DFT results

ordered AlP₀.₄As₀.₆ (space group #119) / DFT-r2SCAN / static dielectric constant κ: 9.9
W₂Ti (space group #65), at the lattice parameters of W₂Mo / DFT-PBEsol / theoretical E_gap: 0.00 eV
ordered GaAs₀.₇₅Sb₀.₂₅ (space group #121) / SCAN (remark: doubtful: it includes the strain energy of another functional's geometry) / formation energy from the elements: -0.31 eV per atom
NaAg3ZrSe4 (space group P-43m), +2% biaxial strain in the (111) plane / DFT-r2SCAN / a-axis length: 6.344 Å / crystal density: 4.909 g/cm^3 / mean nearest-neighbour distance: 2.644 Å / distance from selenium to the closest atom in its first coordination shell: 2.561 Å / maximum first-shell bond length around selenium: 2.943 Å / strain component in the direction normal to (111): -2.670 %
LaScPt₂Ga₂ (space group #164) / DFT-r2SCAN / formation energy from the elements: -1.16 eV per atom
Rb₂VCl₃F (space group #71), +0.8% [001] uniaxial strain / r2SCAN+D3(BJ) (remark: not the ground state) / cell volume per atom: 24.8 Å³ per atom
Ge₃Ga₃Sb₃SeS₂ (space group #157), +1% [112̄0] uniaxial strain / r2SCAN+D3(BJ) (remark: without LO-TO splitting) / highest Γ-point phonon frequency: 300 cm⁻¹
RhAl3 (space group C2/c) / DFT-PBEsol / lowest zone-center optical phonon frequency (negative if imaginary): 115.2 cm⁻¹ / electron-phonon interaction constant lambda: 0.394 / electron mean free path at 300 K: 6.789 nm